Computed values

| crystal | case | functional | remark | result |
|---|---|---|---|---|
| CH3C(O)CHC(CH2)O(ads) → CH2C(O)CHC(CH2)O(ads) + H(ads) on the Mo(111) surface | - | optB88-vdW//rev-vdW-DF2 | the same calculation in rev-vdW-DF2 missed its lab check | activation barrier from the adsorbed reactant 0.31 eV |
| reaction Ru(CH3C(O)CC(CH3)O)(acac)(CO)2* → Ru(acac)(CO)2* + CH3C(O)CC(CH3)O* on Ru/Si-terminated CsCl-type RuSi(110) | acac: acetylacetonate | RPBE//rev-vdW-DF2 | - | activation barrier from the adsorbed reactant 0.13 eV |
| reaction Al(CH3CH(CH2)CH3)(CH3)* → Al(CH3CH(CH2)CH3)* + CH3* on Al-terminated γ-TiAl(110) | - | rev-vdW-DF2 | this method missed its lab check | activation barrier from the adsorbed reactant 0.06 eV |
| reaction Co(tmeda)* → Co(CH3N(CH2)CH2CH2N(CH3)CH3)* + H* on Al/Co-terminated CoAl(110) | tmeda: tetramethylethylenediamine | optB88-vdW//rev-vdW-DF2 | the same calculation in rev-vdW-DF2 missed its lab check; the program warned about an electronic state | activation barrier from the adsorbed reactant 1.02 eV |
| the reaction cyclo[C(CH(CH2)(CH3))CHCC(CH3)(O)CHCH]* → cyclo[C(CH(CH2)2)CHCC(CH3)(O)CHCH]* + H* on Ru(10-15) | - | r2SCAN+rVV10//rev-vdW-DF2 | the same calculation in rev-vdW-DF2 missed its lab check | activation barrier from the adsorbed reactant 0.77 eV |
| the reaction Rh(C2H4)(Cp)* → Rh(Cp)* + C2H4* on Rh(111) | - | optB88-vdW//rev-vdW-DF2 | the same calculation in rev-vdW-DF2 missed its lab check | activation barrier from the adsorbed reactant 0.50 eV |
| the reaction Al(Me-amd)(C2H5)2* → Al(C2H5)2* + Me-amd* on Al/Sc-terminated Al3Sc(111) | Me-amd: N,N'-dimethylacetamidinate | RPBE//rev-vdW-DF2 | the reactant is unbound in this method, so this means little | activation barrier from the adsorbed reactant 0.13 eV |
| CH2CCCHCHCH* → CH2CCCHCHC* + H* on Al/Ir-terminated IrAl(110) | - | optB88-vdW//rev-vdW-DF2 | the same calculation in rev-vdW-DF2 missed its lab check | activation barrier from the adsorbed reactant 0.86 eV |
| dissociation of adsorbed MoO2Br into MoOBr* and O* on Si-terminated Mo3Si(110) | - | rev-vdW-DF2 | this method missed its lab check | activation barrier from the adsorbed reactant 0.79 eV |
| CH3CCHN(CH3)CH3* → CH3CCN(CH3)CH3* + H* on Al/Ni-terminated NiAl(110) | - | r2SCAN+rVV10//rev-vdW-DF2 | the same calculation in rev-vdW-DF2 missed its lab check | activation barrier from the adsorbed reactant 0.66 eV |
| COH* → CO* + H* step on the Si-terminated PtSi(011) slab (axes b < a < c) | - | optB88-vdW//rev-vdW-DF2 | the same calculation in rev-vdW-DF2 missed its lab check; the surface itself rearranges | activation barrier from the adsorbed reactant 0.57 eV |
| the reaction NO* → N* + O* on Si-terminated IrSi(011) (axes b < a < c) | - | r2SCAN+rVV10//rev-vdW-DF2 | the same calculation in rev-vdW-DF2 missed its lab check | activation barrier from the adsorbed reactant 0.31 eV |
| reaction Ir(MeCp)(chd)* → Ir(cyclo[CH2CHCHCHCHCH])(MeCp)* + H* on Ir(111) precovered with 7.4 O per nm² | 1.61 nm² cell, chd: 1,3-cyclohexadiene | r2SCAN+rVV10//rev-vdW-DF2 | the same calculation in rev-vdW-DF2 missed its lab check on clean surfaces' barriers; an adsorbed state may be short-lived | activation barrier from the adsorbed reactant 0.36 eV |
| the reaction Mo(NH)(PF3)* → MoN(PF3)* + H* on Mo/N-terminated β-Mo2N(001) | - | optB88-vdW//rev-vdW-DF2 | the same calculation in rev-vdW-DF2 missed its lab check; the barrier may be far too high, as the path may not begin at the reactant's lowest pose | activation barrier from the adsorbed reactant 1.43 eV |
| the reaction C2* → 2 C* on Si-terminated TaSi2(10-12) | - | optB88-vdW//rev-vdW-DF2 | the same calculation in rev-vdW-DF2 missed its lab check; the saddle has no imaginary mode on a rigid slab | activation barrier from the adsorbed reactant 1.20 eV |
| Ta(C2H5)(CH3)3Cl(ads) → Ta(CH3)3Cl(ads) + C2H5(ads) on Al3Ta(110) with Al termination | - | rev-vdW-DF2 | this method missed its lab check | activation barrier from the adsorbed reactant 0.35 eV |
| the reaction CH3OH* → CH3* + OH* on Si-terminated MnP-type RhSi(011) (axes b < a < c) | - | optB88-vdW//rev-vdW-DF2 | the same calculation in rev-vdW-DF2 missed its lab check; a structure isn't fully relaxed | activation barrier from the adsorbed reactant 1.01 eV; energy of the transition state relative to the gas-phase reactant 0.10 eV |
| Ta(CH3)3Cl2(ads) → Ta(CH2)(CH3)2Cl2(ads) + H(ads) on ε-TaN(10-11) (N termination) | - | r2SCAN+rVV10//rev-vdW-DF2 | the same calculation in rev-vdW-DF2 missed its lab check; it probably has a faster way to split | activation barrier from the adsorbed reactant 0.41 eV; energy of the transition state relative to the gas-phase reactant -3.39 eV |
| surface reaction SiBr2I(ads) → SiBr2(ads) + I(ads) on C49-TiSi2(021) with Si termination (lattice parameters a < c < b) | - | r2SCAN+rVV10//rev-vdW-DF2 | the same calculation in rev-vdW-DF2 missed its lab check; the surface itself rearranges; a bond is so stretched that an adsorbate may be little more than its pieces; a lower path, on which other bonds change too, may exist; the barrier may be far too high, as the path may not begin at the reactant's lowest pose | activation barrier from the adsorbed reactant 0.36 eV |
| C2H2* → CHC* + H* on N/Ti-terminated TiN(100) | - | r2SCAN+rVV10//rev-vdW-DF2 | the same calculation in rev-vdW-DF2 missed its lab check | activation barrier from the adsorbed reactant 1.14 eV; energy of the transition state relative to the gas-phase reactant 0.27 eV |
| dissociation of adsorbed SiBr2I2 into SiBrI2* and Br* on Si-terminated NbSi2(10-12) | - | RPBE//rev-vdW-DF2 | further bonds break past the saddle; the reactant is unbound in this method, so this means little | activation barrier from the adsorbed reactant 0.14 eV |
| the reaction CH3C* → CH3* + C* on Si-terminated NiSi2(111) | - | optB88-vdW//rev-vdW-DF2 | the same calculation in rev-vdW-DF2 missed its lab check; a stray imaginary mode, so a lower structure may lie near | activation barrier from the adsorbed reactant 2.21 eV |
| dissociation of adsorbed SiH4 into adsorbed SiH3 and H on O-covered, Si-terminated tetragonal MoSi2(112) (7.3 O nm⁻²) | 1.24 nm² surface supercell | optB88-vdW//rev-vdW-DF2 | the same calculation in rev-vdW-DF2 missed its lab check on clean surfaces' barriers; the surface itself rearranges; the layer rearranges into a lower form than its reference; the layer has a lower arrangement that the search missed; counts from the reactant's rearranged layer; may include a further rebuilding of the surface | activation barrier from the adsorbed reactant 0.69 eV; reverse activation barrier from the separately adsorbed products 1.83 eV |
| CH3N* → CH3* + N* on Co/Si-terminated CoSi(100) | - | r2SCAN+rVV10//rev-vdW-DF2 | the same calculation in rev-vdW-DF2 missed its lab check; the slab's lower magnetic state isn't used | activation barrier from the adsorbed reactant 1.57 eV |
| CH3NHCH(ads) → CH3NHC(ads) + H(ads) on the W(110) surface | - | rev-vdW-DF2 | this method missed its lab check | activation barrier from the adsorbed reactant 0.27 eV |
| OCHCHCO(ads) → OCCHCO(ads) + H(ads) on the Co(0001) surface | - | r2SCAN+rVV10//rev-vdW-DF2 | the same calculation in rev-vdW-DF2 missed its lab check | activation barrier from the adsorbed reactant 0.51 eV; energy of the transition state relative to the gas-phase reactant -1.88 eV |
| the reaction H2* → 2 H* on Al-terminated RuAl(100) precovered with 1.9 tmm per nm² | 1.07 nm² cell, tmm: trimethylenemethane | RPBE//rev-vdW-DF2 | - | activation barrier from the adsorbed reactant 0.92 eV; reverse activation barrier from the separately adsorbed products 1.18 eV; energy of the transition state relative to the gas-phase reactant 0.94 eV; energy of the transition state less that on the clean surface, both relative to the gas -0.05 eV |
| SiH2N(C(CH3)(NCH3))(CH3)* → SiHN(C(CH3)(NCH3))(CH3)* + H* on the Ni(111) surface | - | r2SCAN+rVV10//rev-vdW-DF2 | the same calculation in rev-vdW-DF2 missed its lab check | activation barrier from the adsorbed reactant 0.11 eV |
| CH2N(CH2)CHCH* → CH2NCH2* + C2H2* over Ni-terminated δ-Ni2Si (100) (b < a < c) | - | rev-vdW-DF2 | this method missed its lab check | activation barrier from the adsorbed reactant 1.02 eV |
| the reaction SiHOC(CF3)(CHC(CF3)(O))* → hfac* + SiH* on Cu(111) | hfac: hexafluoroacetylacetonate | RPBE//rev-vdW-DF2 | the top lies below the separated reactants or products | activation barrier from the adsorbed reactant -0.23 eV |